First-principles data

| crystal | symmetry | theory | formation enthalpy [eV atom⁻¹] |
|---|---|---|---|
| MgPb₂SnSe₂S₂ | P2₁/m | PBEsol | -0.69 |